Computed values

Formula; Space group; System; Functional; Distance between Au and its nearest neighbor P in the +1 charge state [Å]
zinc-blende aluminum monophosphide; #216; Auᵢ defect; DFT (r2SCAN); 2.40